Computed values

Crystal & Case & Theory & Remark & Result \\
\hline
3C-SiC (F-43m) containing 3.0×10²¹ cm⁻³ of substitutional B_Si (6.25% of the Si sublattice) & neutral dopants arranged periodically, fixed undoped r2SCAN cell, without spin-orbit interaction & TASK on r2SCAN geometries & not checked against measurements & dopant scattering potential for holes (rms matrix element times cell volume, between states 1.02 Å⁻¹ apart and 0.17 eV from the band edge) 34 eV Å³ \\
hexagonal SiC (4H, P6₃mc) with 1.3×10²¹ B atoms/cm³ occupying 2.78% of the Si positions & uncharged dopants in a regular array, each on a hexagonal site next to 4 carbon atoms, r2SCAN lattice as before doping, 3m symmetry at the dopant, SOC ignored & LAK on r2SCAN geometries & not checked against measurements; another form is close in energy, and other methods may prefer it & dopant scattering potential for holes (rms matrix element times cell volume, between states 0.79 Å⁻¹ apart and 0.27 eV from the band edge) 58 eV Å³ \\
SiGe:Ga (F-43m, N_Ga = 8.7×10²⁰ cm⁻³, 3.7% of Si sites) & ordered alloy, neutral dopants in a periodic supercell, undoped r2SCAN lattice parameters, without SOC & r2SCAN & not checked against measurements & dopant scattering potential for holes (rms matrix element times cell volume, between states 0.65 Å⁻¹ apart and 0.43 eV from the band edge) 48 eV Å³ \\
heavily In-doped Si$_3$Ge (P-4m2) with 2.08% substitution on the Ge sublattice (2.5×10²⁰ cm⁻³) & ordered alloy, neutral dopants in a periodic supercell, undoped r2SCAN lattice parameters, without SOC & LAK on r2SCAN geometries & not checked against measurements & dopant scattering potential for holes (rms matrix element times cell volume, between states 0.40 Å⁻¹ apart and 0.08 eV from the band edge) 370 eV Å³ \\
Cd-substituted InP (F-43m, In-site dopant fraction 6.25%, dopant concentration 1.2×10²¹ cm⁻³) & periodic dopant array, charge state q = 0, cell fixed to the undoped r2SCAN+rVV10 lattice, no SOC & r2SCAN & not checked against measurements & dopant scattering potential for holes (rms matrix element times cell volume, between states 0.76 Å⁻¹ apart and 0.25 eV from the band edge) 69 eV Å³ \\
2H-MoS$_2$ (P63/mmc) with a substitutional As_S density of 7.7×10²⁰ cm⁻³ (2.08% of the S sublattice) & neutral dopants periodically arranged in the layered bulk, cell fixed to the undoped r2SCAN+rVV10 one, spin-orbit interaction omitted & HSE06 on r2SCAN+rVV10 geometries & not checked against measurements & dopant scattering potential for holes (rms matrix element times cell volume, between states 0.66 Å⁻¹ apart and 0.62 eV from the band edge) 65 eV Å³ \\
Tl-doped Si (Fd-3m, 3.12 at.% substitutional Tl, 1.5×10²¹ cm⁻³) & neutral dopants arranged periodically, fixed undoped r2SCAN cell, without spin-orbit interaction & r2SCAN & not checked against measurements & dopant scattering potential for holes (rms matrix element times cell volume, between states 0.82 Å⁻¹ apart and 0.32 eV from the band edge) 160 eV Å³ \\
heavily B-doped Si$_3$Ge (P-4m2) with 6.25% substitution on the Ge sublattice (7.5×10²⁰ cm⁻³) & ordered alloy, neutral dopants in a periodic supercell, undoped r2SCAN lattice parameters, without SOC & r2SCAN & not checked against measurements & dopant scattering potential for holes (rms matrix element times cell volume, between states 0.57 Å⁻¹ apart and 0.32 eV from the band edge) 37 eV Å³ \\
2H-WS$_2$ (P63/mmc) with a substitutional Ta_W density of 5.7×10²⁰ cm⁻³ (3.12% of the W sublattice) & neutral dopants periodically arranged in the layered bulk, cell fixed to the undoped r2SCAN+rVV10 one, spin-orbit interaction omitted & HSE06 on r2SCAN+rVV10 geometries & not checked against measurements & dopant scattering potential for holes (rms matrix element times cell volume, between states 0.57 Å⁻¹ apart and 0.52 eV from the band edge) 120 eV Å³ \\
2H-WS$_2$ (P63/mmc) with a substitutional As_S density of 7.7×10²⁰ cm⁻³ (2.08% of the S sublattice) & neutral dopants periodically arranged in the layered bulk, cell fixed to the undoped r2SCAN+rVV10 one, spin-orbit interaction omitted & HSE06 on r2SCAN+rVV10 geometries & not checked against measurements & dopant scattering potential for holes (rms matrix element times cell volume, between states 0.66 Å⁻¹ apart and 0.67 eV from the band edge) 50 eV Å³ \\
Cd-substituted GaAs (F-43m, Ga-site dopant fraction 6.25%, dopant concentration 1.4×10²¹ cm⁻³) & neutral dopants arranged periodically, fixed undoped r2SCAN cell, without spin-orbit interaction & TASK on r2SCAN geometries & not checked against measurements & dopant scattering potential for holes (rms matrix element times cell volume, between states 0.78 Å⁻¹ apart and 0.29 eV from the band edge) 100 eV Å³ \\
P-4m2 phase of Si$_3$Ge in which indium substitutes for 12.5% of the germanium atoms (1.5×10²¹ dopants per cm³) & ordered alloy, neutral dopants in a periodic supercell, undoped r2SCAN lattice parameters, without SOC & r2SCAN & not checked against measurements & dopant scattering potential for holes (rms matrix element times cell volume, between states 0.81 Å⁻¹ apart and 0.34 eV from the band edge) 140 eV Å³ \\